According to HSE06, a neutral Mg-on-Zn antisite (site 1 of 3) in MgZn7S8 (P3m1) (32-atom cell, from the pure elements) (remark: doubtful: it includes the strain energy of another functional's geometry) has an energy of formation of -1.1 eV.
According to HISS, an Au dopant on a Zn site in ilmenite-type TiZnO<sub>3</sub> (substituted fraction x = 1/8) (remark: doubtful) has a calculated largest E<sub>g</sub> near the Fermi energy of 2.837 eV. When undoped TiZnO3 (R-3) is measured, the band gap is 3.1 eV.
According to r2SCAN, IrIn3 (Pnma) (remark: doubtful: it includes the strain energy of another functional's geometry) has a formation enthalpy of -0.3 eV per atom.
At the r2SCAN level, AlCuPt<sub>2</sub>(1 0 0) surface (I4/mmm) (film 8.0 angstroms in thickness) shows a mean nearest-neighbor separation of 2.592 Å, a film thickness measured between the outermost atomic centers of 6.109 Å and a min. internuclear distance of 2.560 Å.